- initial complex formed between NbCl5 and SiH2 in the gas phase en route to the insertion product Nb(SiH2Cl)Cl4, singlet spin state: r2SCAN-D4//ωB97X-D3(BJ) (remark: not checked against measurements) ΔH(298 K) relative to separated reactants -123.4 kJ/mol